Calculated properties

a slab model of the monoclinic HfO$_2$ (-101) surface (P21/c, free-standing, 8 cation layers) (with 1 H2O taken up on each face per 35 Å² cell) was studied in LDA on r²SCAN+rVV10 geometries (remark: not checked against measurements; sensitive to the arrangement of H), where its magnitude of the vacuum potential step across the slab equals 0.01 eV. a slab model of the monoclinic Hf$_{0.5}$Zr$_{0.5}$O$_2$ (100) surface (P21/c, free-standing, 6 cation layers) (Hf and Zr in alternate planes, with 2 × (O replaced by NH) on each face per 27 Å² cell) was studied in r²SCAN+rVV10 (remark: not checked against measurements; sensitive to the arrangement of H), where its magnitude of the vacuum potential step across the slab equals 0.00 eV and its ionisation energy change ΔIE from the bare film (bulk band-edge reference, two-face average) equals -1.68 eV. Within r²SCAN on r²SCAN+rVV10 geometries, a free-standing (001) film of 10 cation layers cut from rutile (P42/mnm) TiO2 (2×2 cell, with 4 HCl taken up on each face per 84 Å² cell) (remark: not checked against measurements; sensitive to the arrangement of H) is found to have a magnitude of the vacuum potential step across the slab of 0.02 eV. a slab model of the tetragonal ZrO$_2$ (100) surface (P42/nmc, free-standing, 8 cation layers) (indexed on a 3.6 × 3.6 × 5.2 Å cell, with 3 HF taken up on each face per 37 Å² cell) was studied in LDA on r²SCAN+rVV10 geometries (remark: not checked against measurements; it may have no barrier to the lower form; sensitive to the arrangement of H; only metastable), where its magnitude of the vacuum potential step across the slab equals 0.25 eV. an isolated slab of 8 cation layers cleaved from bulk Fm-3m fluorite CeO$_2$ parallel to (110) (with 6 H2O taken up on each face per 42 Å² cell) was studied in r²SCAN+rVV10 (remark: not checked against measurements; some molecules are loosely bound and turn easily; sensitive to the arrangement of H), where its magnitude of the vacuum potential step across the slab equals 0.00 eV and its ionisation energy change ΔIE from the bare film (bulk band-edge reference, two-face average) equals 1.53 eV. Within r²SCAN+rVV10, a (100) slab in vacuum with 6 cation layers cleaved from bulk θ-Al$_2$O$_3$ (space group C2/m) (indexed on a 11.8 × 2.9 × 5.6 Å cell, 2×1 cell, with 2 × (O replaced by NH) on each face per 33 Å² cell) (remark: not checked against measurements; sensitive to the arrangement of H) is found to have a magnitude of the vacuum potential step across the slab of 0.00 eV and an ionisation energy change ΔIE from the bare film (bulk band-edge reference, two-face average) of -1.22 eV.